Computed values

We ran PET-OMat-S (machine-learned potential) on CrWN2 (space group Pmma) and found that its E_form is -0.4 eV atom⁻¹.